First-principles data

r2SCAN ΔSCF on r2SCAN+rVV10 geometries run on SH- and H-passivated Ge(100)-2×1 (one of each per dimer, SH lining one side of the row and H the other), surface S atom (bonded to Ge, and to Ti of the adsorbate; 0.2 Å below the adsorbate-free surface's top heavy atom) beside the adsorbed product of the step S-H* + TiCl4 → S-TiCl3* + HCl, adsorbed at an areal density of 0.78/nm² (remark: its lab check passed, but had no case like this; the product may have lower forms) finished: E_B(S 2p3/2) (adsorbate-free surface E_vac = 0, calibrated to one experimental line) = 166.78 eV
r2SCAN ΔSCF on HSE06 geometries run on a-Al2O3/a-InGaZnO4 stack, added S atom (bonded to 1 O at 1.71 Å, 1 In at 2.43 Å, 1 Zn at 2.57 Å and 1 Ga at 2.65 Å; 0.7 Å into the amorphous InGaZnO4 from the interface) at an O vacancy with added S (charge +2; 0.7 Å into the amorphous InGaZnO4 from the interface) in a stack (remark: atoms' shifts narrowly missed their lab check; one small model of the interface; includes a wider rearrangement of the stack; atoms move off their sites) finished: S 2p3/2 core level to amorphous InGaZnO4 VBM energy separation (calibrated to one measured peak) = 162.12 eV
HSE06 ΔSCF run on SiO2/Si(110) stack, added S atom (bonded to 1 H at 1.34 Å and 1 Si at 2.11 Å with an angle of 95°; 2.8 Å into the amorphous SiO2 from the interface) at a Si dangling bond (backed by two O and one Si) with added SH (charge 0; 2.1 Å into the amorphous SiO2 from the interface) in a stack (remark: atoms' shifts narrowly missed their lab check; one small model of the interface) finished: S 2p3/2 peak position in binding energy (zero at the Si VBM, one-point experimental calibration) = 162.28 eV
r2SCAN ΔSCF on r2SCAN+rVV10 geometries run on bare hexagonal La2O3(0001), S atom (in F4S; bonded to 4 F) of reacted SF6 (split into F4S (on La) and 2 × F (on La)), coverage 0.83 per nm² (remark: its lab check passed, but had no case like this; other products may be lower; a little less sure, as it converged slowly; functionals disagree widely) finished: E_B(S 2p3/2) (adsorbate-free surface E_vac = 0, calibrated to one experimental line) = 174.54 eV
HSE06 ΔSCF run on amorphous Al2O3 on amorphous In3GaZn2O8, added S atom (bonded to 2 O at 1.64 to 1.66 Å with an angle of 98°; 1.3 Å into the amorphous In3GaZn2O8 from the interface) at an O vacancy with added S (charge +4; 1.3 Å into the amorphous In3GaZn2O8 from the interface) in a stack (remark: atoms' shifts narrowly missed their lab check; one small model of the interface; includes a wider rearrangement of the stack; atoms move off their sites; the passivant doesn't stay bonded at the defect) finished: S 2p3/2 core level to amorphous In3GaZn2O8 VBM energy separation (calibrated to one measured peak) = 163.68 eV
RPBE ΔSCF on r2SCAN+rVV10 geometries run on Ru(0001) surface with a monolayer of hydrogen adsorbed at fcc hollow sites, S atom (in a molecule with no bond to the surface; bonded to H and C) of intact adsorbed HexSH, adsorbed at an areal density of 0.99/nm² (remark: its lab check passed, but had no case like this) finished: BE(S 2p3/2) relative to the Fermi edge with single-line experimental calibration = 162.88 eV
PBEsol ΔSCF on r2SCAN+rVV10 geometries run on fluorine-terminated m-HfO2(001) with a bridging F density of 7.6 nm⁻², S atom (bonded to 2 H, and to Hf of the surface; donating an H bond to O) of intact adsorbed H2S, adsorbed at an areal density of 0.95/nm² (remark: its lab check passed, but had no case like this; one of several forms of this termination; the surface is metastable, as it has a lower form) finished: E_B(S 2p3/2) (adsorbate-free surface E_vac = 0, calibrated to one experimental line) = 169.77 eV
PBEsol ΔSCF on r2SCAN+rVV10 geometries run on hydroxylated (111) surface of bixbyite-type Y2O3 with a bridging OH coverage of 3.1 nm⁻², S atom (in C2H5S; bonded to C, and to 2 Y of the surface) of reacted EtSH (split into C2H5S (on Y) and H (on O)), adsorbed at an areal density of 0.52/nm² (remark: its lab check passed, but had no case like this; other products may be lower) finished: E_B(S 2p3/2) (adsorbate-free surface E_vac = 0, calibrated to one experimental line) = 165.44 eV